Simulation summary

We ran r²SCAN+rVV10 on BaTe3 [P-421m] and found that its theoretical least direct gap is 1.17 eV and its theoretical band gap with spin-orbit coupling is 1.00 eV.
We ran r²SCAN on BaY2Si2O7F2 [P-1] and found that its theoretical least direct gap is 5.86 eV.
When a random mixed crystal of RuSi1−xGex (x = 0.25) [P213] is calculated with HSE, the theoretical least direct gap is 0.80 eV and the theoretical gap bowing is 0.19 eV.
When Zr3La4O12 [P1] is calculated with r²SCAN, the theoretical least direct gap is 4.44 eV.